DFT results

According to r2SCAN meta-GGA, N1 Sc2 Ti1 Zn1 in P4/mmm has a density of states within about 0.4 eV of the Fermi level of 0.501 states/eV per atom.

According to rVV10, Hf2 S1 Se2 Sn1 Te3 in P1 has a density of states within about 0.4 eV of the Fermi level of 0.312 states/eV per atom.

At the optB88-vdW level, BaCaN4 in C2 shows a density of states within about 0.4 eV of the Fermi level of 0.494 states/eV per atom.

At the DFT-LDA level, MoAs in P-6m2 shows a density of states within about 0.4 eV of the Fermi level of 0.447 states/eV per atom and a highest zone-centre vibration of the computed cell of 312.1 cm⁻¹.

At the r2SCAN meta-GGA level, Sc2AsN in P4/mmm shows a density of states within about 0.4 eV of the Fermi level of 0.072 states/eV per atom.

At the GGA-PBEsol level, Ni6 Sc4 Ti1 V1 in C2/m (under an applied pressure of 5 GPa) shows a density of states within about 0.4 eV of the Fermi level of 0.870 states/eV per atom.

According to r²SCAN+rVV10, Cr2 Mg1 O5 in Cmcm has a density of states within about 0.4 eV of the Fermi level of 0.265 states/eV per atom, a spin polarisation near the Fermi level of 100 % and a largest spin moment on one atom of 1.685 μB.

At the HISS level, Cd2 Cu1 Ti2 Zr1 in I4/mmm (remark: doubtful: it relaxed to a cell whose proportions differ from the given one's by over 8%) shows a density of states within about 0.4 eV of the Fermi level of 0.360 states/eV per atom, a spin polarisation near the Fermi level of -7.69 % and a largest spin moment on one atom of 1.584 μB.

According to r2SCAN meta-GGA, PdAl2 in Fm-3m has a density of states within about 0.4 eV of the Fermi level of 0.389 states/eV per atom.

According to r2SCAN meta-GGA, Ge3 Pt4 Si1 in Pm has a density of states within about 0.4 eV of the Fermi level of 0.249 states/eV per atom, a highest zone-centre vibration of the computed cell of 376.2 cm⁻¹ and an energy of mixing from PtSi and PtGe in the Pnma structure of 3.347 meV/atom.

According to GGA-PBEsol, Ge2 Sn1 Sr2 in P2/m has a density of states within about 0.4 eV of the Fermi level of 0.394 states/eV per atom.

At the HSE06 hybrid DFT level, TiTa2W in C2 shows a density of states within about 0.4 eV of the Fermi level of 0.805 states/eV per atom, a highest zone-centre vibration of the computed cell of 257.1 cm⁻¹ and an energy of mixing from TiW3 and TiTa3 in the Immm structure of -57.47 meV/atom.